Calculated properties

## Mn8Co3Ni5 (Pm-3m)
r2SCAN results
enthalpy of formation: -0.28 eV per atom

## SrZnSbF (P4/nmm)
r2SCAN results
enthalpy of formation: -1.98 eV per atom